Within r2SCAN+rVV10, V(110)/monolayer WSSe (Se side down) is found to have an unrelaxed interfacial cleavage energy of 1.485 J m⁻², an interface distance d of 2.332 Å, a WF of the contact of 4.969 eV and a vacuum level shift on adding the 2D layer of -0.040 eV.
Within r2SCAN, Si in place of Al, Ga or In at the interface of In0.5Al0.5As on In0.5Ga0.5As(001) (0.72×10¹⁴ per cm²) is found to have a segregation energy from bulk In₀.₅Ga₀.₅As of 0.06 eV and a segregation energy from bulk In₀.₅Al₀.₅As of -0.26 eV.
a HfTa/a-HfSiO₄ stack was studied in r2SCAN (remark: a learned potential made the glass; this method failed a lab check: effective work function on HfO₂), where its eWF equals 3.889 eV.
Within r2SCAN+rVV10, R-3m MoB₂(10-11)/Fm-3m Co(110) is found to have a W_sep of 4.84 J m⁻², a smallest cross-interface atomic separation of 1.97 Å and a contact potential difference Φ(MoB₂) − Φ(Co) of 0.52 eV.